Computed values

With r2SCAN+rVV10, we obtain for zincblende ZnPo (temperature: 300) a highest principal lattice thermal conductivity (LTC) at 300 K from an r2SCAN phonon BTE calculation of 10.88 W/(m K), an isotropic average of the lattice thermal conductivity tensor at 300 K without isotopic disorder (phonon Boltzmann equation, r2SCAN meta-GGA) of 11.04 W/(m K), a τ_4ph⁻¹/τ_tot⁻¹ for heat-carrying modes (r2SCAN-BTE, T = 300 K) of 44.1 %, a phonon MFP at 50% of cumulative κL at 300 K from the Boltzmann transport equation with r2SCAN of 240.2 nm, a r2SCAN-BTE κl ∥ a at 300 K of 10.88 W/(m K) and a lattice thermal conductivity along the b axis at 300 K (BTE, r2SCAN) of 10.88 W/(m K). Calculations on InGa2Se4 (space group P-3m1) with r2SCAN+rVV10 yield a highest principal lattice thermal conductivity (LTC) at 300 K from an r2SCAN phonon BTE calculation of 7.74 W/(m K). With r²SCAN, we obtain for Cd4Se3S (space group I-42m) a highest principal lattice thermal conductivity (LTC) at 300 K from an r2SCAN phonon BTE calculation of 7.55 W/(m K). Calculations on tetragonal Zn2AuInSn2Te8 (space group P-4) (temperature: 300) with r2SCAN+rVV10 yield a highest principal lattice thermal conductivity (LTC) at 300 K from an r2SCAN phonon BTE calculation of 1.02 W/(m K), an isotropic average of the lattice thermal conductivity tensor at 300 K without isotopic disorder (phonon Boltzmann equation, r2SCAN meta-GGA) of 0.95 W/(m K), a τ_4ph⁻¹/τ_tot⁻¹ for heat-carrying modes (r2SCAN-BTE, T = 300 K) of 18.3 %, a phonon MFP at 50% of cumulative κL at 300 K from the Boltzmann transport equation with r2SCAN of 29.1 nm, a r2SCAN-BTE κl ∥ a at 300 K of 1.02 W/(m K) and a lattice thermal conductivity along the b axis at 300 K (BTE, r2SCAN) of 1.02 W/(m K).